Simulation summary

compound  space group  case  method  surface energy [J/m2]
(010)-oriented monoclinic Nb7P4 surface  #12  Nb7P4-terminated, with Nb7P4 beneath  r²SCAN  2.37